Simulation summary

[r²SCAN+rVV10] β-Si3N4(0001) with OH and NH coverages of 6.0 and 6.0 nm⁻², band of the bend of NH bonded to two Si (mixed with the torsion of OH bonded to Si; the lower in wavenumber of 2 such; one mode per cell) at the reacting site before the step O-H* + SiMe3(NMe2) → O-SiMe3* + HNMe2, 1.5 nm² cell (remark: such values missed their lab check in r2SCAN+rVV10): harmonic vibrational wavenumber ν̃ = 814 1/cm, ω_harm (D in place of H) = 610 1/cm
[RPBE//rev-vdW-DF2] CH3CC* on Co/Si-terminated CoSi2(110) (remark: the same calculation in rev-vdW-DF2 missed its lab check): ΔEf [CH4(g)/H2(g) reference] = 4.36 eV
[r²SCAN+rVV10] non-crystalline WO3, reaction W-O + H2O → W-OH + H-O of one molecule with one W-O bond, at one 1.83 Å bond picked as typical, with the attacked W bonded to 6 O, and the leaving O to 2 W at an angle of 112° to the bond, in the product (remark: a learned potential made the glass; its cells are open ones, with large voids; the attacked bond doesn't fully break): distance of the departing oxygen atom from the attacked tungsten atom = 2.02 Å, distance from the molecule-derived O to the attacked W site = 1.90 Å, distance of the transferred hydrogen atom from the molecule's oxygen atom = 2.42 Å, d(O_leaving–H_transferred) = 0.98 Å
[PBEsol on r²SCAN geometries] RhSi (rhodium monosilicide) [Pnma, #62], vacancy-mediated migration of nickel, on Si's site, paired with a vacancy of Si, axes b < a < c (remark: not checked against measurements): vacancy–solute binding energy, positive for attraction = 0.14 eV
[harmonic transition-state theory on RPBE//rev-vdW-DF2] MoF6* → MoF5* + F* on I-precovered, Si-terminated tetragonal MoSi2(112) (4.8 I/nm²), 1.24 nm² cell (remark: the surface itself rearranges; the layer rearranges into a higher form than its reference, and a lower one may exist; a ligand has nearly left the adsorbed molecule; may be too fast, as any rise to the separated fragments isn't counted; the reactant is unbound in this method, so this means little): log10(kf/s⁻¹) at 200 °C = 12.4, log10(kf/s⁻¹) at 300 °C = 12.4, log10(kf/s⁻¹) at 400 °C = 12.4
[r²SCAN+rVV10] bare (0001) face of hexagonal-phase La2O3, etch step *OH + *OH → *O + H2O(g) (H2O forming from OH and a neighbouring OH; once the site has reacted with 2 HBr), 1.20 nm² cell (remark: not checked against measurements; the initial surface may have a lower form; the product is barely a minimum): E(TS) − E(adsorbed products) = 0.01 eV
[HSE06 on r²SCAN geometries] a-InZnO (In:Zn = 1:2), In atom (with a share of the trapped electrons; neighbours O at 2.09, 2.19, 2.23 and 2.26 Å; nearest metal Zn at 2.94 Å; 1.9 Å from the defect) at an O vacancy (charge 0; the missing O was bonded to 1 In and 2 Zn; nearest metals Zn at 1.6 Å, Zn at 1.6 Å, In at 1.9 Å, Zn at 3.3 Å and Zn at 3.4 Å) (remark: such values missed their lab check, which had only other elements; a learned potential made the glass): ¹¹⁵In C_Q = 348 MHz, asymmetry ηQ of the quadrupole coupling tensor = 0.19
[r²SCAN+rVV10] pristine Ir(111) slab, band of the C-H stretch of CH3 bonded to N (mixed with the antisymmetric C-H stretch of CH3 bonded to N; the higher in wavenumber of 2 such; 3 modes per cell) at the reacting site after the step Ti(NMe2)4 → Ti(NMe2)3* + NMe2*, 1.0 nm² cell (remark: the product may have lower forms): average length of the bonds undergoing the stretching vibration = 1.099 Å, axial component of the bond's Cartesian interatomic force constant = 28.0 eV/Å², relative contribution of the named vibration to the band = 72 %